Simulation summary

3R-NbSe2, ultrathin sheet, 3 layers by PBE+D3(BJ) => cleavage energy 0.63 J/m2
D03 Fe3Co (110) surface, 8.0 Å film by r²SCAN+rVV10 => net magnetic moment 2.53 μB/atom